First-principles data

rev-vdW-DF2 predicts that the band of the rock of NH2 bonded to Si (4 modes per cell) on fully passivated Si(100)-2×1 with one NH2 on each dimer atom along one side of the row and one H on each along the other (1.2 nm² cell) (remark: not checked against measurements) has an infrared intensity (per cell, field normal to the surface) of 0.9 km/mol.

r2SCAN+rVV10 predicts that the band of the bend of OH bonded to Hf and Zr (mixed with the Hf-O stretch of OH bonded to Hf and Zr; the lower in wavenumber of 2 such; one mode per cell) at the reacting site after the step Hf-O-H* + ZrCl4 → Hf-O-ZrCl3* + HCl (earlier: HfCl4 binds at O-H and loses Cl as HCl, then H2O replaces the grafted group's Cl with OH, releasing HCl (three times)) on hydroxylated (101) face of α-cristobalite SiO2 with 4.9 OH nm⁻² present as single silanols (1.6 nm² cell) (remark: not checked against measurements; the product may have lower forms) has an infrared intensity (per cell, field normal to the surface) of 94 km/mol.